compound  symmetry  case  theory  remark  result
B-niobia  No. 15  zinc substitutional on niobium (ZnNb), Δμ_Zn = 0 eV, Δμ_Nb = 0 eV, relative to the elemental phases  r2SCAN with HSE06 band edges  not checked against measurements  formation energy (charge +3, Fermi level at VBM) 6.28 eV; formation energy (charge +2, Fermi level at VBM) 6.99 eV; formation energy (charge +1, Fermi level at VBM) 7.96 eV; formation energy (charge 0, Fermi level at VBM) 9.51 eV; formation energy (charge -1, Fermi level at VBM) 11.45 eV; formation energy (charge -2, Fermi level at VBM) 12.69 eV
rutile germanium oxide  No. 136  gold at an interstitial site (Au$_{\mathrm{i}}$), chemical potentials referenced to the elemental phases  hybrid DFT (HSE06)  a lower state may be missing; an unsure finite-size correction; not checked against measurements  formation energy (charge +5, Fermi level at VBM) 2.39 eV
wurtzite beryllium monoxide  -  tantalum at an interstitial site (Ta$_{\mathrm{i}}$), chemical potentials referenced to the elemental phases  hybrid DFT (HSE06)  a lower state may be missing; an unsure finite-size correction; a hybrid suits this metal reservoir poorly; not checked against measurements  formation energy (charge +5, Fermi level at VBM) -5.88 eV
ordered Hf$_{0.5}$Zr$_{0.5}$O$_{2}$  No. 4  platinum at an interstitial site (Pt$_{\mathrm{i}}$), ordered alloy, under the most favorable growth conditions for the defect, Δμ_Pt = 0 eV relative to the elemental phase  r2SCAN with HSE06 band edges  a lower state may be missing; the guest may have taken a host atom's site; not checked against measurements  formation energy (charge -2, Fermi level at VBM) 13.70 eV; formation energy (charge -3, Fermi level at VBM) 18.69 eV
MgZnO2  Pmc21  Li on Mg's site, an ordered alloy, in the growth that favours it most, with chemical potentials relative to the elements of -2.48 eV for Li and -4.85 eV for Mg  r2SCAN with HSE06 band edges + a polaron self-interaction correction  the host itself is unstable; the chemical potentials are unsure; not checked against measurements  formation energy (charge 0, Fermi level at VBM) 1.39 eV
C-type lanthanum(III) oxide  -  ruthenium at an interstitial site (Ru$_{\mathrm{i}}$), optimal growth conditions for doping, Ru at 0 eV on a chemical-potential scale where the pure element is 0  r2SCAN with HSE06 band edges  a lower state may be missing; not checked against measurements  formation energy (charge +3, Fermi level at VBM) -4.25 eV; formation energy (charge +2, Fermi level at VBM) -2.52 eV; formation energy (charge +1, Fermi level at VBM) 0.71 eV; formation energy (charge 0, Fermi level at VBM) 4.28 eV; formation energy with the Fermi level at midgap 2.40 eV
ordered AlSb$_{0.125}$As$_{0.875}$  No. 216  fluorine substitutional on antimony (FSb), ordered phase of the alloy, optimal growth conditions for incorporation, chemical potentials of -5.17 eV (F) and -0.54 eV (Sb) relative to their elemental references  r2SCAN with HSE06 band edges  not checked against measurements  formation energy (charge +2, Fermi level at VBM) 1.10 eV; formation energy (charge +1, Fermi level at VBM) 1.84 eV; formation energy (charge 0, Fermi level at VBM) 2.40 eV; formation energy with the Fermi level at midgap 2.40 eV
zirconium(IV) silicate (ZrSiO$_{4}$)  No. 141  fluorine at an interstitial site (F$_{\mathrm{i}}$), chemical potentials referenced to the elemental phases  hybrid DFT (HSE06)  a lower state may be missing; the guest may have taken a host atom's site; not checked against measurements  formation energy (charge +1, Fermi level at VBM) -0.97 eV
rhombohedral BaTiO3  R3m  Gd on Ti's site, in the growth that favours it most, with chemical potentials relative to the elements of -7.72 eV for Gd and -8.9 eV for Ti  r2SCAN with HSE06 band edges  the guest's 4f shell is frozen; not checked against measurements  formation energy (charge +1, Fermi level at VBM) 1.17 eV; formation energy (charge -1, Fermi level at VBM) 2.25 eV; formation energy with the Fermi level at midgap 0.27 eV
ordered In$_{0.25}$Al$_{0.75}$P  No. 215  bismuth substitutional on phosphorus (BiP), ordered phase of the alloy, optimal growth conditions for incorporation, chemical potentials of -0.17 eV (Bi) and -0.76 eV (P) relative to their elemental references  r2SCAN with HSE06 band edges  an unsure finite-size correction; not checked against measurements  formation energy (charge +3, Fermi level at VBM) 1.76 eV
Bi$_{3}$SbTe$_{6}$  No. 166  ruthenium at an interstitial site (Ru$_{\mathrm{i}}$), ordered alloy, under the most favorable growth conditions for the defect, Δμ_Ru = -0.92 eV relative to the elemental phase  r2SCAN+rVV10 with HSE06 band edges  a lower state may be missing; not checked against measurements  formation energy (charge +3, Fermi level at VBM) 1.89 eV; formation energy (charge +2, Fermi level at VBM) 1.85 eV; formation energy (charge +1, Fermi level at VBM) 2.20 eV; formation energy (charge 0, Fermi level at VBM) 2.64 eV; formation energy (charge -2, Fermi level at VBM) 3.94 eV; formation energy with the Fermi level at midgap 2.54 eV
orthorhombic perovskite lead zirconium oxide  No. 55  selenium substitutional on oxygen (SeO), 4f site, 2 Zr at ⟨d⟩ = 2.05 Å, most favourable chemical-potential limit: Δμ(Se) = -0.32 eV, Δμ(O) = -1.47 eV  r2SCAN with HSE06 band edges  a lower state may be missing; not checked against measurements  formation energy (charge -3, Fermi level at VBM) 13.97 eV; formation energy (charge -4, Fermi level at VBM) 17.54 eV; formation energy with the Fermi level at midgap 2.98 eV
Mg3CdTe4  P-43m  Sc on Cd's site, an ordered alloy, in the growth that favours it most, with chemical potentials relative to the elements of -2.06 eV for Sc and 0 eV for Cd  r2SCAN+rVV10 with HSE06 band edges + a polaron self-interaction correction  not checked against measurements  formation energy (charge 0, Fermi level at VBM) 1.28 eV
GaAl7N8  Cm  Pb on Ga's site, an ordered alloy, in the growth that favours it most, with chemical potentials relative to the elements of 0 eV for Pb and -0.27 eV for Ga  r2SCAN with HSE06 band edges  not checked against measurements  formation energy (charge +1, Fermi level at VBM) 1.64 eV; formation energy (charge 0, Fermi level at VBM) 5.06 eV; formation energy (charge -1, Fermi level at VBM) 8.80 eV; formation energy (charge -2, Fermi level at VBM) 14.64 eV; formation energy with the Fermi level at midgap 4.25 eV
ordered In$_{0.25}$Al$_{0.75}$As  No. 215  tungsten substitutional on aluminum (WAl), ordered phase of the alloy, optimal growth conditions for incorporation, chemical potentials of 0 eV (W) and -1.09 eV (Al) relative to their elemental references  r2SCAN with HSE06 band edges  the defect may not keep this charge in a larger cell; not checked against measurements  formation energy (charge +3, Fermi level at VBM) 2.01 eV
YAl$_{3}$N$_{4}$  No. 8  cerium substitutional on aluminum (CeAl), ordered alloy, Wyckoff position 2a, neighbors: 4 N, mean distance 1.96 Å, optimal growth conditions for incorporation on this site, element-referenced chemical potentials Ce: -2.37 eV, Al: -2.23 eV  r2SCAN with HSE06 band edges  the host itself is unstable; the chemical potentials are unsure; not converged with the cell's size; the defect may not keep this charge in a larger cell; not checked against measurements  formation energy (charge -2, Fermi level at VBM) 8.54 eV